- CuTiTeO6 (C2/c): DFT-r2SCAN elastic constant C11 277 GPa, elastic constant C12 121 GPa, elastic constant C13 49.3 GPa, elastic constant C22 180 GPa, elastic constant C23 9.3 GPa, elastic constant C33 122 GPa
- triclinic Ag-Au-Sn compound Ag₂AuSn₂ (P1̄, #2): DFT-r2SCAN G 16.1 GPa, Young's modulus 44.7 GPa, ν 0.39, ρ 9.77 g/cc, hydrostatic bulk modulus 64.6 GPa, universal anisotropy 1.2